ordered ZrGe0.75Sn0.25 [P3m1, #156], (0001) in-plane biaxial strain of +1.2% by GGA-PBEsol -> average volume per atom 21.6 Å3/atom
LaSi2NbO8 [I-4m2], +1.6% biaxial strain in the (100) plane by GGA-PBEsol -> ΔE vs. the undeformed cell 7.844 meV atom⁻¹, mean in-plane stress σ∥ (positive = tensile) 6.777 GPa